First-principles data

Li₂RhAl [F-43m] was studied in PBEsol, where its lowest optical-branch frequency at the BZ center (negative for an imaginary mode) equals 235.2 1/cm. InGa3S4 [P3m1] was studied in rVV10, where its lowest optical-branch frequency at the BZ center (negative for an imaginary mode) equals 23.18 1/cm. CdZnGa4O8 [F-43m] was studied in GFN1-xTB (tight binding), where its lowest optical-branch frequency at the BZ center (negative for an imaginary mode) equals 72.51 1/cm. Within PBE, ScGaN2 [R-3m] (+0.5% biaxial strain in the (0001) plane) is found to have a lowest optical-branch frequency at the BZ center (negative for an imaginary mode) of 123.0 1/cm and a mean high-frequency relative permittivity of 9.134. Within PET-OMat-S (machine-learned potential), AgCdN [P6₃/mmc] is found to have a lowest optical-branch frequency at the BZ center (negative for an imaginary mode) of -116.5 1/cm. MgSiAs2 [R-3m] (+3% biaxial strain in the (0001) plane) was studied in PBEsol, where its lowest optical-branch frequency at the BZ center (negative for an imaginary mode) equals 113.3 1/cm. ScGaBiAlO₆ [R3] was studied in PBE, where its lowest optical-branch frequency at the BZ center (negative for an imaginary mode) equals 125.7 1/cm. NiSi₂ [Fm-3m] (uniaxially strained by +3.6% along [001]) was studied in PBEsol, where its lowest optical-branch frequency at the BZ center (negative for an imaginary mode) equals 294.6 1/cm.